r2SCAN+rVV10 run on Bi(0001) on LaOCl(001) (matlockite structure) finished: equilibrium interface separation d_eq = 2.98 Å
r2SCAN+rVV10 run on Sr-terminated SrHfO3(101) with a TiN(001) overlayer finished: equilibrium interface separation d_eq = 2.31 Å
r2SCAN+rVV10 run on Au(001) on LiGaO2(010) (β-NaFeO2 structure) finished: equilibrium interface separation d_eq = 2.14 Å
r2SCAN+rVV10 run on La2SiO5(−101) with a Cu3Au(111) overlayer finished: equilibrium interface separation d_eq = 1.96 Å